Computed values

r2SCAN+rVV10 run on bare Ru(0001), reaction HfCl4 → HfCl3* + Cl* at a full inhibitor layer of CF3C2H4SH (bound by CF3C2H4SH → C3H4SF3* + ½ H2; 5.7 per nm²), less one molecule per cell,, 1.57 nm² cell (remark: the inhibitors move aside, over an unknown barrier; the reference layer relaxed to a lower form) finished: transition-state Hf–Cl distance (reacting atoms) = 3.03 angstrom, transition-state Hf–Ru distance (reacting atoms) = 2.70 angstrom, transition-state Cl–Ru distance (reacting atoms) = 2.38 angstrom
rev-vdW-DF2//r2SCAN+rVV10 run on pristine TiN(100), reaction [C5H7N2]* + Mo(CO)6 → [C5H7N2]Mo(CO)5* + CO at a full inhibitor layer of 1,3-dimethylimidazol-2-ylidene (bound by IMe → C5H7N2* + ½ H2; 3.4 per nm²), 1.78 nm² cell (remark: not checked against measurements; from a constrained structure, not a true saddle; its electronic state is in doubt; the adsorbed precursor is ionized, so this holds only at about one per cell) finished: ΔE‡ (from the adsorbed state) = 3.47 eV
transition-state theory on rev-vdW-DF2//r2SCAN+rVV10 run on CoSi₂(111) terminating in a Si-Co-Si sandwich layer, without adsorbates, reaction Hf(NMe2)4 → C8H23HfN4* + H* (by C-H scission; Hf(NMe2)4 = tetrakis(dimethylamido)hafnium) at a full inhibitor layer of (dimethylamino)trimethylsilane (bound by SiMe3(NMe2) → SiC5H14N* + H*; 2.7 per nm²), 1.10 nm² cell, gas at 10 Pa (remark: not checked against measurements; from a constrained structure, not a true saddle; with estimated vibrations) finished: log10 of the first-order rate constant for reaction of the adsorbed species, in s⁻¹, at 250 °C = -32.5
transition-state theory on optB88-vdW//r2SCAN+rVV10 run on (101) surface of α-cristobalite SiO₂ with 4.9 single Si-OH groups per nm², reaction O-H* + Hf(NEtMe)4 → O-Hf(NEtMe)3* + HNEtMe (Hf(NEtMe)4 = tetrakis(ethylmethylamido)hafnium), 1.63 nm² cell, gas at 10 Pa (remark: r2SCAN+rVV10 missed its lab check on sticking probabilities; an upper limit; no saddle was found) finished: log10(r_net / s⁻¹) per site at 150 °C, competing reactions neglected = 4.1, log10(r_net / s⁻¹) per site at 250 °C, competing reactions neglected = 4.1, log10(r_net / s⁻¹) per site at 350 °C, competing reactions neglected = 4.0, log10(r_net / s⁻¹) per site at 450 °C, competing reactions neglected = 4.0
r2SCAN+rVV10 run on amorphous Ta2O5 with 4.7 OH per nm², carrying the product of O-H* + Mo(PhEt)2 → O-Mo(PhEt)(PhEt·H)*, reaction Mo(PhEt)(PhEt·H)* + H2 → MoH(PhEt)* + PhEt·H2, 1.27 nm² cell (remark: not checked against measurements; one patch of a glass that a learned potential made; the precursor's own reaction is doubtful; the reference surface isn't in its lowest form; the slab has a lower form; the surface rearranged as it relaxed) finished: energy change of reaction from isolated reactants to adsorbed products = 0.13 eV, overall reaction energy, separated reactants to separated products = 0.31 eV, E_des of the gaseous product = 0.18 eV
transition-state theory on rev-vdW-DF2//r2SCAN+rVV10 run on clean W(110), reaction Mo(NMe2)4 → C8H23MoN4* + H* (by C-H scission; Mo(NMe2)4 = tetrakis(dimethylamido)molybdenum) at a full inhibitor layer of butanethiol (bound by BuSH → C4H9S* + ½ H2; 6.1 per nm²), 1.48 nm² cell, gas at 10 Pa (remark: not checked against measurements; from a constrained structure, not a true saddle; the final products' energy is unknown; with estimated vibrations) finished: log10(r_net / s⁻¹) per site at 150 °C, competing reactions neglected = -94.2, log10(r_net / s⁻¹) per site at 250 °C, competing reactions neglected = -77.4, log10(r_net / s⁻¹) per site at 350 °C, competing reactions neglected = -65.9
transition-state theory on optB88-vdW//r2SCAN+rVV10 run on clean Cu(111), dicarbonyl(cyclopentadienyl)cobalt adsorbed on a full inhibitor layer of acetylacetone (enol) (bound by Hacac → C5H7O2* + ½ H2; 2.7 per nm²), less one molecule per cell,, 1.48 nm² cell (remark: not checked against measurements; the inhibitors move aside, over an unknown barrier; with estimated vibrations) finished: activation energy for molecular desorption from the Arrhenius equation at 250 °C = 1.01 eV, log10(k_des/s⁻¹) for molecular desorption at 150 °C = 5.6, log10(k_des/s⁻¹) for molecular desorption at 250 °C = 7.9, log10(k_des/s⁻¹) for molecular desorption at 350 °C = 9.5
transition-state theory on rev-vdW-DF2//r2SCAN+rVV10 (no better than guessing on published processes) run on bare Ir(111) surface versus an amorphous Si₃N₄ surface with 4.3 NH₂ per nm² and 4.3 NH per nm², initial uptake of MoF6 with no inhibitor, precursor at 10 Pa (remark: this method missed its lab check on sticking probabilities; first steps on ideal surfaces, not a film's selectivity; one patch of a glass that a learned potential made; the limits are for a further step that takes 1 s or no time; the slab has a lower form; this approach missed its lab check on selectivity; uptake on Ir(111) is rough) finished: lower bound on log10 of the ratio of uptake rates, Ir(111) to Si₃N₄, at 250 °C = -13.8, lower bound on log10 of the ratio of uptake rates, Ir(111) to Si₃N₄, at 400 °C = -13.1, lower bound on log10 of the ratio of uptake rates, Ir(111) to Si₃N₄, at 550 °C = -12.7, log10(uptake rate on Ir(111) / uptake rate on Si₃N₄) at 250 °C, upper limit = -1.8, log10(uptake rate on Ir(111) / uptake rate on Si₃N₄) at 400 °C, upper limit = -1.1, log10(uptake rate on Ir(111) / uptake rate on Si₃N₄) at 550 °C, upper limit = -0.7
transition-state theory on r2SCAN+rVV10 run on aminated (001) surface of monoclinic HfO₂ with bridging NH₂ and OH densities of 3.8 and 3.8 nm⁻², respectively, reaction N-H* + MoCl5 → N-MoCl4* + HCl, 1.06 nm² cell, gas at 10 Pa (remark: this method missed its lab check on sticking probabilities; other bonds change too; the adsorbed molecule has a nearly broken bond; the slab has a lower form; with estimated vibrations) finished: log10 of the prefactor of the reaction from the adsorbed state in s⁻¹ at 250 °C = 13.7, log10 of the first-order rate constant for reaction of the adsorbed species, in s⁻¹, at 250 °C = 4.2
rev-vdW-DF2//r2SCAN+rVV10 run on amorphous MoO3 with 4.1 OH per nm² (a model of molybdenum's native oxide), reaction Ru(EtCp)2 → C14H17Ru* + H* (by C-H scission; Ru(EtCp)2 = bis(ethylcyclopentadienyl)ruthenium) at a full inhibitor layer of acetic acid (bound by AcOH + OH* → C2H3O2* + H2O; 4.1 per nm²), 1.46 nm² cell (remark: not checked against measurements; a structure isn't fully relaxed; one patch of a glass that a learned potential made; other bonds change too; the reference layer relaxed to a lower form) finished: transition-state energy relative to the separated reactants = 0.26 eV, inhibitor-induced shift in transition-state energy (inhibited minus uninhibited surface, each at its best site) = 0.00 eV, energy change of reaction from isolated reactants to adsorbed products = 0.03 eV
optB88-vdW//r2SCAN+rVV10 run on clean Mo(110), reaction Mo(CO)6 → Mo(CO)5* + CO* at a full inhibitor layer of octylphosphonic acid (bound by OctPO3H2 → PC8H18O3* + ½ H2; 5.9 per nm²), less one molecule per cell,, 1.54 nm² cell (remark: not checked against measurements; other bonds change too; the inhibitors move aside, over an unknown barrier; the reference layer relaxed to a lower form; the top may be a constrained point on the way into the layer) finished: transition-state energy relative to the separated reactants = 4.27 eV, inhibitor-induced shift in transition-state energy (inhibited minus uninhibited surface, each at its best site) = 8.59 eV
HSE06-D3(BJ)//r2SCAN+rVV10 run on (0001) facet of hexagonal La₂O₃ bearing 10.0 hydroxyl (OH) groups per square nanometer, reaction MoO2Cl2 → MoO2Cl* + Cl* at a full inhibitor layer of butanethiol (bound by BuSH + OH* → C4H9S* + H2O; 5.8 per nm²), 1.20 nm² cell (remark: not checked against measurements; from a constrained structure, not a true saddle; the slab has a lower form; the surface has many forms, and lower ones may exist) finished: transition-state energy relative to the separated reactants = 1.05 eV, ΔE‡ (from the adsorbed state) = 1.39 eV, inhibitor-induced shift in transition-state energy (inhibited minus uninhibited surface, each at its best site) = 4.27 eV